Simulation summary

Q: What does r2SCAN meta-GGA give for the Y3Cu4Zn2(1 1 0) surface in C2/m, No. 12 (d_slab = 3.9 Å)?
A: The density of states within about 0.2 eV of the Fermi level is 0.827 states/eV per atom.

Q: What does PET-OMat-S (machine-learned potential) give for the La6SbBi5(0 1 0) surface in C2/m, No. 12 (d_slab = 13.9 Å)?
A: The surface energy is 0.8 J/m².